Compound  Space group  Case  Theory  Remark  Surface energy per unit area [J/m^2]
Mg4P6N12S  I-43m  (110) surface  r2SCAN  may be polar  2.25
LaPd2Ge  Pnma  (100) surface  r²SCAN+rVV10  -  1.37